1. pristine CoSi2(111) terminated by a complete Si–Co–Si triple layer, surface Si atom (bonded to 3 Co and 2 Si, and to Cl of the adsorbate; 0.1 Å below the adsorbate-free surface's top heavy atom; one of 2 alike) beside intact adsorbed WOCl4, coverage 0.91 × 10¹⁴ cm⁻²: r2SCAN+rVV10 (remark: partly dissociated, with a bond stretched by over 18%; at best metastable, as a reacted form is lower) shortest bond length Si-Co 2.27 Å, longest bond length Si-Co 2.32 Å, shortest bond length Si-Si 2.53 Å, longest bond length Si-Si 2.61 Å, bond length Si-Cl (to the adsorbate) 2.38 Å